Calculated properties

Task: estimate the DFT (r2SCAN) result for TbOCl (P4/nmm).
Answer: one-dimensional r.m.s. amplitude of vibration of terbium atoms at 298 K 0.073 Å, one-dimensional r.m.s. amplitude of vibration of oxygen atoms at 298 K 0.079 Å and one-dimensional r.m.s. amplitude of vibration of chlorine atoms at 298 K 0.108 Å

Task: estimate the HSE06 + spin-orbit coupling result for hole carriers in InBiBa4O8 (Cmmm).
Answer: highest power factor normalised by the relaxation time at 300 K 8.6 ×10¹⁰ W/(m K² s), highest power factor normalised by the relaxation time at 600 K 17 ×10¹⁰ W/(m K² s) and highest power factor normalised by the relaxation time at 900 K 24 ×10¹⁰ W/(m K² s)

Q: What does r2SCAN + spin-orbit coupling give for hole carriers in Au2CaGeSe4 (I222) (remark: The undoped crystal's own electrons and holes change the coefficient by 10 μV/K or more up to 10¹⁸ per cm³ at 900 K, and the second set's often at heavier doping and lower temperature too. Those values hang on the gap, and on giving electrons and holes the same relaxation time. r2SCAN usually makes a gap too narrow. HSE06 gives these bands a gap of 1.52 eV)?
A: The highest power factor normalised by the relaxation time at 300 K is 4.2 ×10¹⁰ W/(m K² s), the highest power factor normalised by the relaxation time at 600 K is 10 ×10¹⁰ W/(m K² s) and the highest power factor normalised by the relaxation time at 900 K is 16 ×10¹⁰ W/(m K² s).

Q: What does DFT (r2SCAN) give for Na2GeS3 (P2_1/c)?
A: The one-dimensional r.m.s. amplitude of vibration of sodium atoms at 298 K is 0.172 Å, the one-dimensional r.m.s. amplitude of vibration of germanium atoms at 298 K is 0.112 Å and the one-dimensional r.m.s. amplitude of vibration of sulfur atoms at 298 K is 0.134 Å.